Calculated properties

We ran r²SCAN+rVV10 on the V(111)/Pca2_1-HfO<sub>2</sub>(111)/V(111) junction in short circuit (6 cation monolayers, bcc vanadium epitaxially strained to the film, atomically sharp interfaces, single domain, P measured from cubic fluorite) (remark: not checked against measurements; an electrode reconstructed) and found that its polarization along the film normal for the mid-film structure at zero electric field, with respect to cubic fluorite is 33.3 μC cm⁻², its electric displacement at the centre of the film is 33.9 μC cm⁻² and its out-of-plane strain ε<sub>zz</sub> in the middle of the film (vs. bulk at the same in-plane lattice constants) is 0.2 %. We ran RPBE-D3//r²SCAN+rVV10 on the SOCl<sub>2</sub>/monoclinic HfO<sub>2</sub>(-111) adsorption system, bare surface (molecularly adsorbed at 0.76 per nm²) (remark: not checked against measurements; partly dissociated, with a bond stretched by over 18%; at best metastable, as a reacted form is lower in r2SCAN+rVV10) and found that its adsorption energy, negative when adsorption is favourable is -1.28 eV. We ran r²SCAN on Sb migration by the vacancy mechanism in TaN (P-6m2) (on N's site, paired with a vacancy of N) (remark: not checked against measurements; a structure wasn't relaxed in its final electronic state) and found that its solute–vacancy binding enthalpy at 0 K (positive when the pair is bound) is 0.50 eV. When a P atom occupying an O lattice site in ZnInGaO<sub>4</sub> (R3m, rhombohedral) (1 × 10²⁰ cm⁻³ defects in charge state +1, phosphorus relaxed away from the oxygen site surrounded by 3 Ga and 1 Zn, ordered structural model, phonon scattering by carriers ignored) is calculated with r²SCAN + T-matrix and Boltzmann transport (remark: this method missed its lab check on dopants that give free carriers; the defect's scattering is probably a little low; the real, disordered material conducts heat much less well), the κ<sub>L</sub> ∥ c at 300 K is 14.2 W/m·K.